Calculated properties

crystal & symmetry & case & theory & remark & result \\
\hline
InGeGaTe$_3$ & I4mm, #107 & +1% isotropic strain within the (100) plane & r²SCAN & doubtful: the average over energy may be far from the value at the Fermi level itself, and can even change the other way & density of states within about 0.2 eV of the Fermi energy 0.336 states/eV per atom \\
TiNbSe$_4$ & P2/m, #10 & - & LDA (VWN) & - & density of states within about 0.2 eV of the Fermi energy 0.520 states/eV per atom \\
Ru2Pt & P-6m2 & - & vdW-DF3-opt1 & - & density of states within about 0.2 eV of the Fermi energy 1.048 states/eV per atom \\
NbWMo$_2$ & Imm2, #44 & - & WC & - & density of states within about 0.2 eV of the Fermi energy 0.472 states/eV per atom; mean magnitude of the group velocity on the Fermi surface 7.319 10⁵ m/s \\
MgYPdAg & F-43m & - & M06-SX & - & density of states within about 0.2 eV of the Fermi energy 0.536 states/eV per atom; mean magnitude of the group velocity on the Fermi surface 8.092 10⁵ m/s \\
NbRu$_2$Ga & Fm$\bar{3}$m, #225 & at the lattice parameters of VRu$_2$Ga & LDA & - & density of states within about 0.2 eV of the Fermi energy 0.091 states/eV per atom \\
VMo2 & I4/mmm & - & HSE06 & - & density of states within about 0.2 eV of the Fermi energy 0.381 states/eV per atom; mean magnitude of the group velocity on the Fermi surface 8.276 10⁵ m/s \\
Mn$_3$Pb & P6$_3$/mmc, #194 & - & LDA & - & density of states within about 0.2 eV of the Fermi energy 1.068 states/eV per atom; degree of spin polarisation around E$_F$ -45.56 %; max. atomic spin moment m$_s$ 3.624 μ_B \\
GeSn$_9$ & R3m, #160 & +3% isotropic strain within the (0001) plane & HISS & - & density of states within about 0.2 eV of the Fermi energy 0.048 states/eV per atom; strain energy E$_s$ 20.05 meV/atom; mean biaxial stress (tension positive) 3.057 GPa \\
Rh$_2$ZnAl & Fm$\bar{3}$m, #225 & uniaxially strained by +1% along [001] & SOGGA11 & - & density of states within about 0.2 eV of the Fermi energy 0.296 states/eV per atom; mean magnitude of the group velocity on the Fermi surface 7.415 10⁵ m/s; strain energy E$_s$ 0.694 meV/atom; stress along the uniaxial loading direction (positive for tension) 1.873 GPa \\
MgHfIr2 & Fm-3m & - & r2SCAN+rVV10 & - & density of states within about 0.2 eV of the Fermi energy 0.064 states/eV per atom \\
ZnRh$_3$ & P$\bar{6}$m2, #187 & - & AM05 & - & density of states within about 0.2 eV of the Fermi energy 1.197 states/eV per atom; mean magnitude of the group velocity on the Fermi surface 3.274 10⁵ m/s \\
Bi$_2$S$_2$Te & I4/mmm, #139 & - & r2SCAN+D3(BJ) & - & density of states within about 0.2 eV of the Fermi energy 0.335 states/eV per atom \\
PdCu & R$\bar{3}$m, #166 & - & OFR2 & - & density of states within about 0.2 eV of the Fermi energy 0.483 states/eV per atom; mean magnitude of the group velocity on the Fermi surface 6.097 10⁵ m/s \\
Zn3N2 & R-3c & - & PBEsol & - & density of states within about 0.2 eV of the Fermi energy 0.046 states/eV per atom \\
Pt$_6$SiGe$_3$ & C2/m, #12 & - & LDA & - & density of states within about 0.2 eV of the Fermi energy 0.382 states/eV per atom \\
Zr2Cu2Si2AsP & P4mm & - & r2SCAN-L & - & density of states within about 0.2 eV of the Fermi energy 0.174 states/eV per atom \\
Ca3Pt2Au & P4/mmm & - & vdW-DF & - & density of states within about 0.2 eV of the Fermi energy 0.360 states/eV per atom \\
TiPd$_7$ & I4/mmm, #139 & -1.2% isotropic strain within the (100) plane & r²SCAN & - & density of states within about 0.2 eV of the Fermi energy 0.803 states/eV per atom; strain energy E$_s$ 2.319 meV/atom; mean biaxial stress (tension positive) -2.086 GPa \\
CaRuNiGa2 & I-4m2 & - & r2SCAN+rVV10 & - & density of states within about 0.2 eV of the Fermi energy 0.283 states/eV per atom \\
HgSnSe & Cmme, #67 & +2% biaxial strain in (001), no Poisson relaxation & LDA & - & density of states within about 0.2 eV of the Fermi energy 0.127 states/eV per atom; mean biaxial stress (tension positive) 2.543 GPa \\
1T-PtTe$_2$ & - & uniaxially strained by -1% along [11$\bar{2}$0] & r²SCAN & - & density of states within about 0.2 eV of the Fermi energy 0.373 states/eV per atom; mean magnitude of the group velocity on the Fermi surface 5.058 10⁵ m/s; strain energy E$_s$ 0.820 meV/atom; stress along the uniaxial loading direction (positive for tension) -1.044 GPa \\
Y$_3$LuB$_4$ & Cm, #8 & +1.6% isotropic strain within the (001) plane & PBEsol & - & density of states within about 0.2 eV of the Fermi energy 0.647 states/eV per atom; strain energy E$_s$ 5.656 meV/atom; mean biaxial stress (tension positive) 3.100 GPa \\
beta-MoB & - & - & HSEsol & - & density of states within about 0.2 eV of the Fermi energy 0.336 states/eV per atom; mean magnitude of the group velocity on the Fermi surface 7.577 10⁵ m/s \\